First-principles data

amorphous-SiO2/mostly crystalline HfO2 interface with an oxide layer of Ga and Mo in a 50:50 ratio / r²SCAN (remark: a learned potential made the glass; the threshold shift missed its lab check) / gate threshold voltage shift: -0.040 V / formation energy E_f per cation (crystalline oxide reference): 0.083 eV
tetragonal Rb3Pa2O5F2 (space group I4/mmm) / HSE06 / highest Pa on-site moment magnitude within atom-centered spheres: 0.42 Bohr magnetons
tetragonal ZrMn3Pt12 (space group P4/mmm) / r2SCAN + spin-orbit coupling / orbital contribution to the Zr magnetic moment with spins oriented along the c axis: 0.008 Bohr magnetons / orbital moment μL of Zr for spins parallel to the a axis: 0.009 Bohr magnetons
tetragonal Cs2CrSnCl6 (space group I4/mmm) / r2SCAN+U+rVV10 / magnitude of ms(Cr) with SOC: 3.46 Bohr magnetons